Simulation summary

Compound	Symmetry	Case	Method	Remark	Result
amorphous SiO2 with a surface OH density of 4.1 nm⁻²	-	band of the Si-O stretch of O bonded to Hf and Si (mixed with the antisymmetric Hf-O stretch of O bonded to Hf and Si; the lower in wavenumber of 2 such; one mode per cell) at the reacting site after the step (O)2HfCl2* + H2O → (O)2HfCl(OH)* + HCl (earlier: HfCl4 binds at O-H and loses Cl as HCl, then the grafted group loses Cl as HCl to another O-H), 1.5 nm² supercell	HSE06-D3(BJ)	not checked against measurements; one small patch, and a learned potential made the glass; the product may have lower forms	IR intensity per cell from the dynamic dipole normal to the surface 59 km/mol
Rh(cyclo[CCH2CH2CHCHCH2CH2CH])(C5H5)/Rh(100)	-	-	RPBE//rev-vdW-DF2	the same calculation in rev-vdW-DF2 missed its lab check; an adsorbate's ring lies on the surface, and has nearly left its metal	E_form (ref. Rh(s), CH4(g), H2(g)) 15.26 eV
amorphous multicomponent oxide with In, Ga and Zn cations in a mole ratio of 4:1:1	-	Zn atom (bonded to 4 O; 3.59 Å from the defect) at interstitial H (charge -1; as a hydroxyl; nearest metals In at 2.4 Å, Ga at 2.5 Å, In at 2.5 Å, In at 2.6 Å and Zn at 2.7 Å)	r²SCAN	such values missed their lab check; a learned potential made the glass; it may ionize in a larger cell; metals trap two of the electrons, and in HSE06 such forms are almost never as stable as charge +1; includes a lasting rearrangement of the glass	C_Q(⁶⁷Zn) 8.2 MHz; electric field gradient asymmetry parameter 0.36
Cl_O in amorphous Ga-Zn oxide (Ga:Zn = 1:2)	-	where the host O had one 1.92 Å bond to Ga and three bonds to Zn of 1.96, 1.99 and 2.09 Å	DD-PBE0	a learned potential made the glass; not checked against measurements; one site in one model; includes a lasting rearrangement of the glass	Fermi level, counted upwards from the conduction band minimum, at which the ion takes two electrons and parts into a neutral O vacancy and a distant ion (charge +1) -0.36 eV
diamond cubic Si	Fd-3m	Pt on Si's site next to interstitial Na, in its lowest form at each charge	r²SCAN	the spin is unsure	(1+/0) donor level above the valence band 0.36 eV; linear pressure coefficient of ε(+1/0) − E_VBM -1 meV/GPa; d[EC − ε(+1/0)]/dP -17 meV/GPa
SiH2CH3 on Ni/Si-terminated NiSi(111) + 1.9 Me-amd/nm² precoverage	-	1.54 nm² cell, Me-amd: N,N'-dimethylacetamidinate	rev-vdW-DF2	this method missed its lab check on clean surfaces; the layer rearranges into a higher form than its reference, and a lower one may exist; the search may have missed a lower arrangement of the layer; the clean surface's cell may differ in width	shift in adsorption energy vs. the clean surface (positive if weaker) 0.17 eV
O vacancy near the amorphous La2O3/amorphous SiO2 interface	-	at a depth of 1.5 Å in amorphous SiO2 from interface 2, with 1 La and 2 Si nearest neighbors	HSE06	one site in one model; shallow levels aren't counted; includes a wider rearrangement of the stack	equilibrium trap charge state with EF at Ev of a-La2O3 2 e; equilibrium defect charge in the n-type limit, EF = EC of amorphous La2O3 0.00 e
adsorbed cyclo-C(CH3)CH2CH2CH2CH on the (100) surface of iridium	-	-	rev-vdW-DF2	-	shortest adsorbate-to-substrate C–Ir bond distance 2.13 Å; r_max(C–C), adsorbate-internal bonds 1.54 Å; largest C-H bond length inside the adsorbate 1.15 Å
hexagonal GaN	-	O_N-V_N complex, charge +1, spin 1/2, about Cs symmetry, nucleus: N with 4 Ga at 1.94 to 1.95 Å, 3.73 Å from the atom with the most spin, mean of 2 alike	HSE06	-	l = 1 component of the spin population in the atom's PAW sphere 0.018 electrons
clean Co(0001) surface	-	surface Co atom (bonded to 2 H and 9 Co; 0.1 Å above the adsorbate-free surface's top heavy atom) beside reacted H2Se (split into Se (on Co) and 2 × H (on Co)), adsorption density 1.19 nm⁻²	r2SCAN ΔSCF on r2SCAN+rVV10 geometries	its lab check passed, but had no case like this; other products may be lower; about the mean of a spin-split line	Co 2p3/2 CLS relative to the substrate component -0.03 eV; initial-state term of ΔEB(Co 2p3/2) relative to the substrate line -0.04 eV; Co 2p3/2 final-state shift vs. the substrate line 0.01 eV
amorphous In-Zn oxide (In:Zn = 1:1)	-	In atom (bonded to 5 O and 1 H; to 6 O without the defect; 2.13 Å from the defect) at an O vacancy holding one H (charge +1; as H on metal; the missing O was bonded to 2 In and 2 Zn; nearest metals Zn at 1.9 Å, In at 2.1 Å, In at 2.2 Å, Zn at 2.3 Å and Zn at 3.0 Å)	r²SCAN	not checked against measurements; a learned potential made the glass; without the cell's charged background, about 0.2 eV higher per unit of positive charge; with the core hole its sign may differ	initial-state chemical shift of the In 1s binding energy from its mean in the defect-free film -0.02 eV; initial-state indium 1s core-electron binding energy minus that of the same atom without the defect 0.38 eV
reaction Cu(hfac)(vtms)* → Cu(CF3C(O)CC(CF3)O)(vtms)* + H* on Al-terminated θ-CuAl2(001) precovered with 21.9 Cu per nm²	-	1.83 nm² cell, hfac: hexafluoroacetylacetonate, vtms: vinyltrimethylsilane, SiC5H12	RPBE//rev-vdW-DF2	the surface itself rearranges; counts from the reactant's rearranged layer; the top may be too high, as its layer is in a higher form than the reactant's; the layer is metastable	energy of the activated complex relative to the reactant in the gas phase 1.99 eV
rhombohedral AlLaO3	R-3c	migration of the Ar interstitial, path: the lowest for long-range travel, charge 0	HSE06	rough, as the host's stress is far from linear; a rival form or path lies close; not checked against measurements	ΔVm (> 0 if the migration barrier rises under compression) 3.6 Å3; strain derivative of the migration barrier for biaxial strain in the (001) plane (tensile positive) -136 meV/%; (∂Em/∂ε)_min over orientations, uniaxial stress along [100], tension positive -211 meV/%; largest (most positive) strain coefficient of the migration energy among orientations, under uniaxial tension along [100] 124 meV/%
zircon-type ZrSiO4	-	N_O-Y_Zr complex, charge 0, spin 1, about Cs symmetry, nucleus: Zr with 7 O at 2.06 to 2.30 Å and 1 N at 2.26 Å, 2.26 Å from the atom with the most spin	DD-PBE0 on HSE06 geometries	the isotropic part lacks core polarization	axial hyperfine parameter b of ⁹¹Zr (defined by A∥ = a + 2b) 0.51 MHz
reaction Hf(N(CH3)2)3Cp(NH)* + H* → Hf(N(CH3)2)2Cp(NH)* + HN(CH3)2* on Hf/N-terminated HfN(100)	-	-	harmonic transition-state theory on rev-vdW-DF2	this method missed its lab check on barriers; a much lower path may exist; only an estimate, as no saddle converged	log10 k_fwd (s⁻¹ per site, unit coverages) at 200 °C -6.4; log10 k_fwd (s⁻¹ per site, unit coverages) at 300 °C -3.1; log10 k_fwd (s⁻¹ per site, unit coverages) at 400 °C -0.7; log10 of the reverse reaction rate per site in s⁻¹ at unit coverages and 300 °C -1.3
diamond-cubic Ge	-	point defect Ti_i, at the measured lattice, charge +2, spin 1, about C3v symmetry, nucleus: Ge with 4 Ge at 2.43 to 2.52 Å and 1 Ti at 2.61 Å, 2.61 Å from the atom with the most spin	DD-PBE0 on HSE06 geometries	-	spin-up minus spin-down electron count in the atom's Voronoi cell 0.053 electrons
c-In2O3	-	point defect As_O, total magnetic moment 1 μB for q = +2 and 0 μB for q = +1	DD-r2SCAN	it has rearranged away from the named sites; one charge is never the lowest (negative U); such values missed their lab check	vertical emission energy for radiative electron capture at charge state +2 0.67 eV; vertical photoionisation energy for electron release from charge state +1 2.33 eV
reactant complex of the gas-phase abstraction Cu(iPr-amd) + NH2 → Cu(CH3CH(CH2)NC(CH3)NCH(CH3)CH3) + NH3	-	doublet; iPr-amd: N,N'-diisopropylacetamidinate	PBE0-D3(BJ)//ωB97X-D3(BJ)	not checked against measurements	enthalpy relative to the separated reactants at 298 K -243.8 kJ mol⁻¹
reaction TiBr4* + SiCl3* → TiBr3* + SiBrCl3* on Si-terminated TiSi(210) (axes b < c < a)	-	-	harmonic transition-state theory on RPBE//rev-vdW-DF2	only an estimate, as no saddle converged	log10 k_fwd (s⁻¹ per site, unit coverages) at 200 °C -1.3; log10 k_fwd (s⁻¹ per site, unit coverages) at 300 °C 1.1; log10 k_fwd (s⁻¹ per site, unit coverages) at 400 °C 2.7; log10 of the reverse reaction rate per site in s⁻¹ at unit coverages and 300 °C 6.9
bare cubic TaN(100), distorted	-	surface Ta atom (bonded to H and 5 N; 0.7 Å below the adsorbate-free surface's top heavy atom; one of 2 alike) beside intact adsorbed SiH2(NHtBu)2, coverage 0.65 per nm²	PBEsol ΔSCF on r2SCAN+rVV10 geometries	its lab check passed, but had no case like this; the thin slab distorts; the surface is metastable, as it has a lower form; the slab is probably too thin, so it may be 0.4 eV off	Ta 4f7/2 CLS relative to the substrate component -0.34 eV
a Ga dangling bond (backed by three N) near the interface of SiO2 on the polar faces of GaN	-	0.7 Å into the GaN from interface 1, the Ga face, (0001), of GaN against SiO2, total charge 0, reaction: among the atoms of Ga-H + HF, a step that breaks Ga-H and F-H and forms Ga-F, Ga-H and H-H	HSE06	one path at one site in one model; a more direct path may be much lower; an end point may not be fully relaxed; the path dips below its start; not checked against measurements	activation barrier in the forward direction 0.21 eV
anatase polymorph of TiO2 with substitution of 1 Ti by B and 1 O by F in every 16 formula units	-	most stable of the configurations tested, unstressed, P1 space group	PBEsol	not checked against measurements	softest optical mode frequency at Γ (48 atoms per cell, LO-TO splitting not included) 70 cm-1; highest long-wavelength optical phonon frequency (48-atom cell, no longitudinal-transverse splitting) 1277 cm-1
amorphous multicomponent oxide with In, Ga and Zn cations in a mole ratio of 10:1:1	-	O atom (bonded to 2 In and 1 Zn; 2.73 Å from the defect) at an O vacancy holding one H (charge +1; as H on metal; the missing O was bonded to 2 Ga and 1 Zn; nearest metals Ga at 1.8 Å, Zn at 1.9 Å, Ga at 2.8 Å, Ga at 3.2 Å and In at 3.5 Å)	r²SCAN	not checked against measurements; a learned potential made the glass; without the cell's charged background, about 0.2 eV higher per unit of positive charge; with the core hole its sign may differ	initial-state chemical shift of the O 1s binding energy from its mean in the defect-free film -0.71 eV; initial-state oxygen 1s core-electron binding energy minus that of the same atom without the defect 0.06 eV
amorphous In-Ga-Zn oxide (In:Ga:Zn = 1:2:1)	-	O atom (bonded to 2 Ga and 1 Zn; to 2 Ga and 2 Zn without the defect; 1.80 Å from the defect) at an O vacancy holding two H (charge +2; as one H on metal and a hydroxyl; the missing O was bonded to 2 Ga and 1 Zn; nearest metals Ga at 1.6 Å, Zn at 2.7 Å, Ga at 2.8 Å, Ga at 2.8 Å and Ga at 3.1 Å)	LAK on r2SCAN geometries	such values missed their lab check; a learned potential made the glass; the sign means little, as η is near 1	C_Q (e²qQ/h) of ¹⁷O -3.65 MHz
amorphous In-Zn oxide (In:Zn = 1:5)	-	O atom (bonded to 1 In and 3 Zn; 3.21 Å from the defect) at an O vacancy holding two H (charge +2; as one H on metal and a hydroxyl; the missing O was bonded to 4 Zn; nearest metals Zn at 1.9 Å, Zn at 2.0 Å, Zn at 2.2 Å, Zn at 2.4 Å and Zn at 2.7 Å)	HSE06 on r2SCAN geometries	such values missed their lab check; a learned potential made the glass	C_Q (e²qQ/h) of ¹⁷O -1.89 MHz
Cu2O	Pn-3m	Mg on Cu's site next to Na on Cu's site, charge +1, atom: Na with 4 O at 2.23 to 2.32 Å and 5 Cu at 2.57 to 2.85 Å, part of the defect	r²SCAN	-	Na Bader charge q (ground state) 0.84 e
heterobilayer of PtSSe over PtSe2, stacked AbC BaC, with atomic planes Se, Pt, S from the bottom up in the upper layer	-	stacking written from the bottom layer up, anion sites capitalized, lattice mismatch fully accommodated by strain	HSE06 on r2SCAN+rVV10 geometries	not checked against measurements	computed band-gap energy 1.4 eV
glassy As2Se3	-	reaction As-Se + H2 → As-H + H-Se of one molecule with one As-Se bond, at one 2.46 Å bond picked as typical, with the attacked As bonded to 3 Se, and the leaving Se to 1 Se and 1 As at an angle of 108° to the bond, with the molecule beside it, before it reacts	r2SCAN+rVV10	a learned potential made the glass	As–Se distance for the scissile bond (attacked to departing atom) 2.45 Å; distance between the attacked As and the attacking H of the molecule 3.79 Å; interatomic distance between the reacting molecule's attacking H and the migrating H 0.75 Å; distance of the transferred hydrogen atom from the leaving selenium atom 3.20 Å
GaInSe3 monolayer, α-In2Se3 structure, selenium-gallium-selenium-indium-selenium from the bottom	-	relative to polar (tetrahedral site at bottom), AbCaB stacking with both metal sites octahedral and the middle anion centred, polar lattice	r²SCAN	not checked against measurements	energy relative to the polar phase 591.40 meV per 5-atom cell
Si substituting for Ru at the Σ9 (221)[1-10] symmetric tilt grain boundary in CsCl-type RuAl	-	substituting for Ru 1.3 Å from the boundary plane, one solute atom per 0.80 nm²	r²SCAN	not checked against measurements	ΔE_seg from a substitutional site in bulk RuAl (negative = attractive) -1.36 eV
AlN (wurtzite), Mg content 6.25% and Mo content 2.08% of cation sites	-	σ = 0, Al44Mg3MoN48 SQS (one configuration), lowest path found for P reversal of 48 f.u., no constraint on the path	LDA	not checked against measurements	polarisation switching barrier 78.0 meV per formula unit
NiAl	Pm-3m	N at a vacancy of Ni near Ni on Al's site	RPBE + defect scattering theory	not checked against measurements	dilute-limit defect resistivity per at.% 17.2 μΩ cm per at.%